Calculations on BaCaMgSbAs (No. 36) with r²SCAN+rVV10 yield an average phonon frequency of the Ba atoms of 78 cm⁻¹, an average phonon frequency of the Ca atoms of 164 cm⁻¹, an average phonon frequency of the Mg atoms of 231 cm⁻¹, an average phonon frequency of the Sb atoms of 101 cm⁻¹ and an average phonon frequency of the As atoms of 130 cm⁻¹.
With r2SCAN, we obtain for CaC4O4 (I41/amd) an average phonon frequency of the Ca atoms of 188 cm⁻¹, an average phonon frequency of the C atoms of 854 cm⁻¹ and an average phonon frequency of the O atoms of 467 cm⁻¹.
Calculations on BaRh(PO4)2 (C2/m) with r2SCAN yield an average phonon frequency of the Ba atoms of 86 cm⁻¹, an average phonon frequency of the Rh atoms of 274 cm⁻¹, an average phonon frequency of the P atoms of 601 cm⁻¹ and an average phonon frequency of the O atoms of 500 cm⁻¹.
Calculations on AgInSnSe4 (No. 74) with r²SCAN+rVV10 yield an average phonon frequency of the Ag atoms of 83 cm⁻¹, an average phonon frequency of the In atoms of 111 cm⁻¹, an average phonon frequency of the Sn atoms of 123 cm⁻¹ and an average phonon frequency of the Se atoms of 146 cm⁻¹.
With r2SCAN, we obtain for rutile tin(IV) oxide an average phonon frequency of the Sn atoms of 214 cm⁻¹ and an average phonon frequency of the O atoms of 471 cm⁻¹.
With r2SCAN, we obtain for Ba3ZnPtO6 (No. 167) an average phonon frequency of the Ba atoms of 111 cm⁻¹, an average phonon frequency of the Zn atoms of 145 cm⁻¹, an average phonon frequency of the Pt atoms of 191 cm⁻¹ and an average phonon frequency of the O atoms of 372 cm⁻¹.
With r2SCAN, we obtain for B20 cobalt monosilicide (No. 198) a mean vibrational frequency of 291 cm⁻¹, a Debye characteristic temperature from the first moment of the phonon spectrum of 559 K, a widest gap in the phonon density of states of 0 cm⁻¹, a phonon zero-point energy EZP of 54.2 meV per atom and a specific heat capacity at constant volume cV (T = 298 K) of 0.483 J/g·K. Experiment gives it a Debye temperature of 625 K (B20, from elastic constants).
With r²SCAN+U, we obtain for CuFeV2O7 (No. 5) an average phonon frequency of the Cu atoms of 114 cm⁻¹, an average phonon frequency of the Fe atoms of 226 cm⁻¹, an average phonon frequency of the V atoms of 390 cm⁻¹ and an average phonon frequency of the O atoms of 415 cm⁻¹.
With r2SCAN, we obtain for ZrAsO4 (No. 8) an average phonon frequency of the Zr atoms of 228 cm⁻¹, an average phonon frequency of the As atoms of 296 cm⁻¹ and an average phonon frequency of the O atoms of 444 cm⁻¹.
With r2SCAN, we obtain for SrGe3S4 (Pm) an average phonon frequency of the Sr atoms of 117 cm⁻¹, an average phonon frequency of the Ge atoms of 133 cm⁻¹ and an average phonon frequency of the S atoms of 216 cm⁻¹.
Calculations on MgCr5S8 (No. 119) with r2SCAN yield an average phonon frequency of the Mg atoms of 267 cm⁻¹, an average phonon frequency of the Cr atoms of 222 cm⁻¹ and an average phonon frequency of the S atoms of 266 cm⁻¹.
With r2SCAN, we obtain for Na4IrO4 (No. 87) an average phonon frequency of the Na atoms of 209 cm⁻¹, an average phonon frequency of the Ir atoms of 149 cm⁻¹ and an average phonon frequency of the O atoms of 410 cm⁻¹.
Calculations on tetragonal Nb5Ge3 with r2SCAN yield an average phonon frequency of the Nb atoms of 181 cm⁻¹ and an average phonon frequency of the Ge atoms of 212 cm⁻¹.
Calculations on ferrous sulphite (FeSO3) (No. 148) with r²SCAN+U yield an average phonon frequency of the Fe atoms of 182 cm⁻¹, an average phonon frequency of the S atoms of 500 cm⁻¹ and an average phonon frequency of the O atoms of 458 cm⁻¹.
Calculations on Ag3Hg2In3Te8 (No. 81) with r²SCAN+rVV10 yield a mean vibrational frequency of 98 cm⁻¹, a Debye characteristic temperature from the first moment of the phonon spectrum of 188 K, a widest gap in the phonon density of states of 16 cm⁻¹, a phonon zero-point energy EZP of 18.2 meV per atom and a specific heat capacity at constant volume cV (T = 298 K) of 0.186 J/g·K.
Calculations on KFeCl3 (No. 62) with r²SCAN+U yield an average phonon frequency of the K atoms of 108 cm⁻¹, an average phonon frequency of the Fe atoms of 152 cm⁻¹ and an average phonon frequency of the Cl atoms of 162 cm⁻¹.